{"formula": "(100) CdZnSSe surface", "sg": "Pmn2_1, #31", "case": "8.1-Å-thick slab", "xc": "PBEsol", "valence band maximum below the vacuum level [eV]": 5.96}
{"formula": "(100) LiAgSO4 surface", "sg": "I-4, #82", "case": "5.1-Å-thick slab", "xc": "r2SCAN", "valence band maximum below the vacuum level [eV]": 6.82}
{"formula": "(11-20) FrKI2 surface", "sg": "R-3m, #166", "case": "13.0-Å-thick slab", "xc": "r2SCAN", "valence band maximum below the vacuum level [eV]": 5.37}
{"formula": "(100) Na5InS4 surface", "sg": "P2_1/m, #11", "case": "13.4-Å-thick slab", "xc": "HISS", "valence band maximum below the vacuum level [eV]": 5.13}
{"formula": "(001) AlP surface", "sg": "P4_2/mnm, #136", "case": "3.9-Å-thick slab", "xc": "WC", "valence band maximum below the vacuum level [eV]": 5.96}
{"formula": "(001) SrMgGe surface", "sg": "Pnma, #62", "case": "8.5-Å-thick slab", "xc": "HISS", "valence band maximum below the vacuum level [eV]": 2.52}
{"formula": "(10-10) beta-Ca3N2 surface", "case": "7.1-Å-thick slab", "xc": "PBEsol+D3(BJ)", "valence band maximum below the vacuum level [eV]": 2.17}
{"formula": "(001) HfS2 surface", "sg": "Fd-3m, #227", "case": "7.7-Å-thick slab", "xc": "HSE06", "valence band maximum below the vacuum level [eV]": 6.36}
{"formula": "HgSb2", "sg": "I41/amd", "case": "(110) surface, 4.1 Å film", "xc": "r2SCAN", "valence band maximum below the vacuum level [eV]": 4.38}
{"formula": "Li2SeI6", "sg": "R-3, #148", "case": "sheet, 1-layer slab", "xc": "rVV10", "valence band maximum below the vacuum level [eV]": 6.36}
{"formula": "(100) NaPSe3 surface", "sg": "P-1, #2", "case": "5.9-Å-thick slab", "xc": "SG4", "valence band maximum below the vacuum level [eV]": 5.36}
{"formula": "(010) CsVO3 surface", "sg": "Pbcm, #57", "case": "18.2-Å-thick slab", "xc": "HSE06", "valence band maximum below the vacuum level [eV]": 7.01}